DFT results

MgBaAsF (space group No. 129) (at T = 600 K) was studied in r²SCAN, where its size of cubic forces relative to harmonic forces in per cent for classical thermal motion equals 27, its percentage share of four-phonon interactions in the scattering of heat-conducting phonons equals 14 and its percentage of κ_lat carried by phonon coherences equals 5.
Electrons in the conduction band of Al2Cu2Te3S (space group No. 5) was studied in r²SCAN + SOC, where its S (900 K, doping 1e+18 cm⁻³) equals -530 μV/K, its S (900 K, doping 1e+19 cm⁻³) equals -340 μV/K, its S (900 K, doping 1e+20 cm⁻³) equals -200 μV/K and its S (900 K, doping 1e+21 cm⁻³) equals -108 μV/K.
MoInCaF6 (space group No. 163) was studied in HSE, where its optical dielectric constant equals 2.45, its refractive index equals 1.57, its birefringence equals 0.020, its sub-gap reflectivity R equals 0.049 and its electronic dipole polarizability equals 13.0 Å³ per formula unit.
Within r²SCAN, V2BaO6 (space group No. 12) is found to have a highest LO frequency of the IR-active modes of 1040 cm-1.
SmCuO2 (space group R-3m) (at 300 K) was studied in r²SCAN, where its κ_ph ∥ a equals 12 W/(m K), its κ_L along b equals 12 W/(m K) and its phonon thermal conductivity parallel to c equals 11 W/(m K).
Within r²SCAN + SOC, AlGaAg2Se4 (space group No. 82) is found to have a carrier concentration n = p in the undoped material at 900 K of 1.2e+16 per cm³.
Ba(BrO3)2 (space group C2/c) (at 300 K) was studied in r²SCAN, where its heat-carrier mean free path (median) equals 12 nm, its median phonon group velocity (heat-carrying modes) equals 2.0 km s⁻¹ and its median relaxation time τ of the heat carriers equals 5.7 ps.
MgBi2S4 (space group No. 12) was studied in HSE06 + SOC, where its intrinsic Seebeck coefficient at 900 K with DOS scattering equals -682 μV/K.